First-principles data

Compound	System	Method	Remark	Result
gas-phase reaction AlBr3 + HF → AlFBr2 + HBr	-	ωB97M(2)//PBE0-D3(BJ)	not checked against measurements; the saddle lies below the separated products; the reactants first form a complex; the barrier from the reactants' complex may be much higher	activation enthalpy at 298 K (one step, from separated reactants) -30.1 kJ/mol
gas-phase reaction Ta(NEt)(OiPr)3 → Ta(NEt)H(OiPr)2 + Me2CO	-	PBE0-D3(BJ)	not checked against measurements; the saddle lies below the separated products	activation enthalpy at 298 K (one step) 189.7 kJ/mol; activation entropy at 298 K and 1 bar (one step) 2 J/(mol K)
gas-phase reaction Al(CH3)3 + Si(NH2)4 → Al(NHSi(NH2)3)(CH3)2 + CH4	second reactant: a molecular model of an amino group; surface modeled: silicon nitride	PBE0-D3(BJ)//ωB97X-D3(BJ)	not checked against measurements	activation enthalpy at 298 K (from separated reactants, singlet path) -2.1 kJ/mol
gas-phase reaction AlMe2Cl + HF → AlMe2F + HCl	-	ωB97M-V//PBE0-D3(BJ)	not checked against measurements; the saddle lies below the separated products; the reactants first form a complex; the barrier from the reactants' complex may be much higher	activation enthalpy at 298 K (one step, from separated reactants) -38.4 kJ/mol; Gibbs energy of activation at 298 K and 1 bar (one step, from separated reactants) 6 kJ/mol; Gibbs energy of activation at 500 K and 1 bar (one step, from separated reactants) 36 kJ/mol; Gibbs energy of activation at 700 K and 1 bar (one step, from separated reactants) 66 kJ/mol
gas-phase reaction Ru(acac)3 + H2 → RuH(acac)2 + Hacac	acac: acetylacetonato	PBE0-D3(BJ)	not checked against measurements; oxidative addition wasn't searched	activation enthalpy at 298 K (one step, from separated reactants) 93.9 kJ/mol; activation entropy at 298 K and 1 bar (one step, from separated reactants) -106 J/(mol K)
gas-phase silylation Si(CH3)3(N(CH3)2) + Si2H6 → CH3N(CH3)Si(CH3)2SiH3 + SiH3CH3	-	PBE0-D3(BJ)//ωB97X-D3(BJ)	not checked against measurements	activation enthalpy at 298 K (from separated reactants, singlet path) 313.4 kJ/mol
gas-phase reaction Rh(Me-amd)(cod) + NH3 → Rh(NH2)(cod) + HMe-amd	Me-amd: N,N'-dimethylacetamidinato, cod: 1,5-cyclooctadiene	PBE0-D3(BJ)	not checked against measurements; the saddle lies below the separated products; the reactants first form a complex; the barrier from the reactants' complex may be much higher	activation enthalpy at 298 K (one step, from separated reactants) -11.4 kJ/mol; activation entropy at 298 K and 1 bar (one step, from separated reactants) -172 J/(mol K)
gas-phase reaction MoCl5 + HF → MoFCl4 + HCl	-	ωB97M(2)//PBE0-D3(BJ)	not checked against measurements; the barrier from the reactants' complex may be much higher	activation enthalpy at 298 K (one step, from separated reactants) 20.0 kJ/mol
gas-phase reaction ZnI2 + H2O → ZnI(OH) + HI	-	ωB97M(2)//ωB97M-V	not checked against measurements; the saddle lies below the separated products; the barrier from the reactants' complex may be much higher	activation enthalpy at 298 K (one step, from separated reactants) 90.0 kJ/mol
the gas-phase reaction BH2Br → BBr + H2	-	CCSD(T)//PBE0-D3(BJ)	the same calculation in ωB97M-V missed its lab check on main-group barriers	activation enthalpy at 298 K (one step) 371.7 kJ/mol
gas-phase reaction Rh(allyl)(C2H4)2 + NH3 → Rh(NH2)(C2H4)2 + propene	-	r²SCAN-D4//PBE0-D3(BJ)	not checked against measurements; the saddle lies below the separated products; the barrier from the reactants' complex may be much higher	activation enthalpy at 298 K (one step, from separated reactants) 62.4 kJ/mol
the gas-phase reaction NbCl5 + H2O → NbCl4(OH) + HCl	-	r²SCAN-D4//PBE0-D3(BJ)	not checked against measurements; the barrier from the reactants' complex may be much higher	activation enthalpy at 298 K (one step, from separated reactants) 2.5 kJ/mol
gas-phase reaction MoCpMe(CO)3 + NH3 → MoMe(NH2)(CO)3 + CpH	-	ωB97M-V//PBE0-D3(BJ)	not checked against measurements; the barrier from the reactants' complex may be much higher	activation enthalpy at 298 K (one step, from separated reactants) 224.2 kJ/mol; Gibbs energy of activation at 298 K and 1 bar (one step, from separated reactants) 265 kJ/mol; Gibbs energy of activation at 500 K and 1 bar (one step, from separated reactants) 295 kJ/mol; Gibbs energy of activation at 700 K and 1 bar (one step, from separated reactants) 324 kJ/mol
gas-phase reaction Zr(nPr)4 → ZrH(nPr)3 + propene	-	ωB97M-V	not checked against measurements; the saddle lies below the separated products	activation enthalpy at 298 K (one step) 87.2 kJ/mol; Gibbs energy of activation at 298 K and 1 bar (one step) 99 kJ/mol; Gibbs energy of activation at 500 K and 1 bar (one step) 103 kJ/mol; Gibbs energy of activation at 700 K and 1 bar (one step) 107 kJ/mol; activation entropy at 298 K and 1 bar (one step) -39 J/(mol K)
gas-phase reaction SiF2I2 → SiF2 + I2	-	r²SCAN+rVV10//PBE0-D3(BJ)	the same calculation in ωB97M-V missed its lab check on main-group barriers	activation enthalpy at 298 K (one step) 312.6 kJ/mol
the gas-phase reaction WCl5 + SiF(OH)(OSiH3)2 → W(OSiF(OSiH3)2)Cl4 + HCl	second reactant: a molecular model of a silanol beside a fluoride; surface modeled: silica	r²SCAN-D4//ωB97X-D3(BJ)	not checked against measurements; strong spin-orbit coupling is left out	activation enthalpy at 298 K (from separated reactants, doublet path) -15.0 kJ/mol
gas-phase conversion of TaF₅ to Ta(SiH₃)F₄ via silylation by Si₂H₆ with release of SiH₃F	-	PBE0-D3(BJ)//ωB97X-D3(BJ)	not checked against measurements	activation enthalpy at 298 K (from separated reactants, singlet path) 98.1 kJ/mol
gas-phase reaction W(OMe)6 + NH3 → W(NH2)(OMe)5 + MeOH	-	r²SCAN-D4//PBE0-D3(BJ)	not checked against measurements; the barrier from the reactants' complex may be much higher	activation enthalpy at 298 K (one step, from separated reactants) 79.4 kJ/mol
gas-phase reaction Cu(dmap)2 → CuH(dmap) + CH3N(CH3)CH2C(CH3)O	dmap: 1-dimethylamino-2-propoxide	optB88-vdW//PBE0-D3(BJ)	the same calculation in ωB97M-V missed its lab check on main-group barriers; the saddle lies below the separated products	activation enthalpy at 298 K (one step) 123.7 kJ/mol
SiH₃ + HI abstraction channel of the gas-phase H + SiH₃I reaction	-	PW6B95-D3(BJ)//ωB97X-D3(BJ)	the same calculation in ωB97M-V missed its lab check on activation energies; the saddle lies below the separated products	activation enthalpy at 298 K (from separated reactants, doublet path) 13.6 kJ/mol
gas-phase reaction GeH3(NEtMe) → GeH3(NHMe) + C2H4	-	ωB97M-V//PBE0-D3(BJ)	not checked against measurements	activation enthalpy at 298 K (one step) 268.2 kJ/mol; Gibbs energy of activation at 298 K and 1 bar (one step) 269 kJ/mol; Gibbs energy of activation at 500 K and 1 bar (one step) 270 kJ/mol; Gibbs energy of activation at 700 K and 1 bar (one step) 270 kJ/mol
gas-phase reaction SiHMe(OEt)2 + NH3 → SiMe(NH2)(OEt)2 + H2	-	ωB97M(2)//PBE0-D3(BJ)	not checked against measurements; the barrier from the reactants' complex may be much higher	activation enthalpy at 298 K (one step, from separated reactants) 152.9 kJ/mol
SiCl(CH₃)₃ + HCOOH → SiCl(CH₃)₂(OCHO) + CH₄ (gas-phase protonolysis)	-	r²SCAN-D4//ωB97X-D3(BJ)	the same calculation in ωB97M-V missed its lab check on activation energies	activation enthalpy at 298 K (from separated reactants, singlet path) 132.2 kJ/mol
the gas-phase oxidative addition Ir(acac) + CH3OH → IrH(CH3O)(acac)	acac: acetylacetonate	PBE0-D3(BJ)//ωB97X-D3(BJ)	the same calculation in ωB97M-V missed its lab check on activation energies	activation enthalpy at 298 K (from separated reactants, singlet path) -71.4 kJ/mol
gas-phase reaction GaMe2(NMe2) → GaHMe2 + MeN=CH2	-	r²SCAN-D4//PBE0-D3(BJ)	not checked against measurements	activation enthalpy at 298 K (one step) 149.3 kJ/mol
gas-phase protolysis Rh(acac)(cod) + HCOOH → Rh(HCOO)(cod) + Hacac	Hacac: acetylacetone (enol), acac: acetylacetonate, cod: 1,5-cyclooctadiene	ωB97M-V//ωB97X-D3(BJ)	this method missed its lab check on activation energies; the saddle lies below the separated products	activation enthalpy at 298 K (from separated reactants, singlet path) -14.6 kJ/mol
gas-phase reaction Nb(NEtMe)5 → NbH(NEtMe)4 + MeN=CHMe	-	ωB97M(2)//PBE0-D3(BJ)	not checked against measurements	activation enthalpy at 298 K (one step) 139.0 kJ/mol
the gas-phase protolysis SiF4 + CH3OH → SiF3OCH3 + HF	-	r²SCAN-D4//ωB97X-D3(BJ)	the same calculation in ωB97M-V missed its lab check on activation energies	activation enthalpy at 298 K (from separated reactants, singlet path) 65.8 kJ/mol
the gas-phase reaction Sb(NEtMe)3 → Sb(NHMe)(NEtMe)2 + C2H4	-	r²SCAN-D4//PBE0-D3(BJ)	not checked against measurements	activation enthalpy at 298 K (one step) 243.0 kJ/mol
SiCl(CH₃)₃ + N₂H₄ → SiCl(CH₃)₂(NHNH₂) + CH₄ (gas-phase protonolysis)	-	r²SCAN-D4//ωB97X-D3(BJ)	the same calculation in ωB97M-V missed its lab check on activation energies	activation enthalpy at 298 K (from separated reactants, singlet path) 196.8 kJ/mol
gas-phase reaction BiH2(NH2) → BiH + NH3	-	r²SCAN-D4//PBE0-D3(BJ)	not checked against measurements; the products need a change of spin	activation enthalpy at 298 K (one step) 144.3 kJ/mol
MoO₂I₂ + HCl → MoO₂ClI + HI (gas-phase protonolysis)	-	CCSD(T)//ωB97X-D3(BJ)	the same calculation in ωB97M-V missed its lab check on activation energies; its basis overbinds saddles with such heavy atoms, so the barrier is probably too low	activation enthalpy at 298 K (from separated reactants, singlet path) 57.3 kJ/mol